First-principles data

Within hybrid DFT (HSE06), Cd substituting for Zn in YInZnS3 in Cmcm (1 in 6) (remark: doubtful: it includes the strain energy of another functional's geometry) is found to have a ΔE_sub of 0.68 eV. Within N12, neutral Ru_i in K2RuF2Cl4 in C2/m (36-atom cell, from the pure elements) (remark: doubtful: it includes the strain energy of another functional's geometry) is found to have a defect formation enthalpy ΔHf of 2.78 eV. A neutral Te-on-Ca antisite (site 1 of 2) in Ca2AgTeO6 in P1 (30-atom cell, from the pure elements) was studied in DFT (PBEsol), where its defect formation enthalpy ΔHf equals 4.18 eV. Nb_Ge in alpha-GeSe in Pnma (12.5% Nb) was studied in GAM (remark: doubtful: the moment doesn't fit the electron count, so bands are partly filled on this k-mesh), where its total spin magnetic moment of the cell equals 0.707 μB and its maximum local spin moment equals 0.512 μB. an ErMn2Si2(100) slab in I4/mmm (3.8 Å film) was studied in DFT (r2SCAN), where its magnetic moment equals 1.94 μB per atom. Within hybrid DFT (HSE06), neutral V_Al (site 1 of 5) in In3Al5N6P2 in P3m1 (64-atom cell) is found to have a density of states N(E) averaged over approximately EF ± 0.4 eV of 0.123 states/eV per atom. Within DFT (LDA), a Sc4Te4Se(110) slab in C2/m (3.8 Å film) is found to have a vacuum work function of 4.36 eV. a ScAgGa(11-20) slab in P63/mmc (6.7 Å film) was studied in hybrid DFT (HSE06) (remark: doubtful: it includes the strain energy of another functional's geometry), where its surface formation energy equals 1.44 J/m².